First-principles data

## bismuth tetroxide in C2/c, (110) surface
r2SCAN results
surface energy: 0.65 J/m²

## BaSi₇N₁₀ in P1
r2SCAN results
volume: 11.2 Å³ per atom

## magnesium metaborate in I4̄
HSE06 results
formation energy: -2.62 eV per atom

## CoVO₄ in Cmcm, element: O
r2SCAN results
energy of a vacancy of O in a face: -2.01 eV

## Ag₃SbS₄ in Pmn2₁
HSE06 results
calculated least direct gap: 1.33 eV
calculated band gap with spin-orbit coupling: 1.32 eV
density: 4.83 g/cm³
energy above competing phases: -9 meV/atom

## Ni₂₁B₂₀ in C2/m
r2SCAN results
bulk modulus: 221 GPa

## Ca₁₂HgO₁₃ in I4/m
the study of doping limits (r2SCAN, against HSE06's band edges) results
p-type doping limit above the valence-band top: 0.05 eV
n-type doping limit below the conduction-band bottom: 0.95 eV

## ScSbO₄ in P2₁/c, (111̄) surface
r2SCAN+rVV10 results
semilocal ionisation energy: 7.98 eV
semilocal electron affinity: 4.96 eV